Simulation summary

## Mg2ScZn (space group F-43m, cubic), neutral Mg vacancy (next to 4 Mg and 4 Sc), 32-atom cell, μ_i = μ_i(pure element)
r2SCAN+D3(BJ) results
energy of formation: 0.0 eV